{"formula": "reaction RuF* → Ru* + F* on Ru(0001) precovered with 7.9 SiF per nm²", "case": "1.02 nm² cell", "xc": "harmonic transition-state theory on r²SCAN+rVV10//rev-vdW-DF2", "remark": "the same calculation in rev-vdW-DF2 missed its lab check on clean surfaces' barriers; the layer rearranges into a lower form than its reference; the layer has a lower arrangement that the search missed; the barrier may be too high, as the path starts above the reactants' lowest state; counts from the reactant's rearranged layer; the top may be too high, as its layer is in a higher form than the reactant's; the search may have missed a lower arrangement of the layer; a lower path, on which other bonds change too, may exist", "log10(k1/s⁻¹), forward step, T = 200 °C": -7.7, "log10(k1/s⁻¹), forward step, T = 300 °C": -4.2, "log10(k1/s⁻¹), forward step, T = 400 °C": -1.7}
{"formula": "bond scission of adsorbed BHI that gives BI* and H* on molybdenum (110)", "xc": "harmonic transition-state theory on optB88-vdW//rev-vdW-DF2", "remark": "the same calculation in rev-vdW-DF2 missed its lab check on barriers; the barrier may be far too high, as the path may not begin at the reactant's lowest pose; only an estimate, as no saddle converged", "log10(k1/s⁻¹), forward step, T = 200 °C": 9.2, "log10(k1/s⁻¹), forward step, T = 300 °C": 9.8, "log10(k1/s⁻¹), forward step, T = 400 °C": 10.3, "log10 of the reverse rate constant in s⁻¹ at 300 °C, per site at unit coverages": 9.2}